Simulation summary

Within PET-OMat-S (machine-learned potential), Cd2ZnS3 (Cmc21) is found to have a V/N of 24.0 A^3/atom.

Within SCAN+rVV10, Ti3MoSi2Ge2 (Pmm2, No. 25) is found to have a DOS within ~0.2 eV of EF of 0.471 states/eV per atom.

Ba2CaMgN8 (C2) was studied in PET-OMat-S (machine-learned potential), where its V/N equals 16.6 A^3/atom.

Ti4Mo4C3N (I4mm, No. 107) was studied in MACE-MPA-0 (machine-learned potential), where its lowest optical-branch frequency at the BZ center (negative for an imaginary mode) equals 127.6 cm^-1.

CaRhAl5 (P4/mmm) was studied in PBEsol+DMFT, where its largest lasting magnetic moment of any d shell in the paramagnetic regime equals 0.000 μ_B, its maximum equal-time d-shell moment equals 1.095 μ_B and its QP mass enhancement equals 1.010.

Within PET-OMAD-S (machine-learned potential), Sr4SSe3 (P4/mmm) is found to have an elastic stiffness c44 of 20.61 GPa, a Poisson's ratio from the Hill-averaged bulk and shear moduli of 0.248, a longitudinal sound velocity vl (polycrystalline) of 4.381 km/s, a transverse elastic wave velocity in the polycrystal of 2.535 km/s and a θD from the mean sound velocity of 272.8 K.

Sr4SbPBr2 (I-4m2) (at 2 GPa) was studied in r²SCAN, where its lowest optical-branch frequency at the BZ center (negative for an imaginary mode) equals 52.28 cm^-1, its direction-averaged optical dielectric constant equals 5.807 and its static refractive index n(0) averaged over directions equals 2.410.

Within LDA, Na2AgScCl6 (R-3, No. 148) is found to have a directionally averaged hole effective mass (harmonic mean) of 1.336 m_0 and an alloy formation enthalpy from the R-3 parent compounds Na3ScCl6 and Ag3ScCl6 of 1.142 meV atom⁻¹.

VMo (P4/nmm) (4 + 4 superlattice) was studied in HISS, where its V/N equals 14.1 A^3/atom.

Within GGA-PBEsol, ordered In0.25Ga0.75P (R3m, No. 160) is found to have a V/N of 21.4 A^3/atom.

Within GGA-PBEsol, BeCd2Se3 (P3m1, No. 156) is found to have an electron effective mass m* of 0.10 m_0.

ordered InAs0.5P0.5 (P4/mmm, No. 123) was studied in r2SCAN+D4, where its DOS within ~0.4 eV of EF equals 0.482 states/eV per atom and its alloy formation enthalpy from the Fm-3m parent compounds InP and InAs equals 11.52 meV atom⁻¹.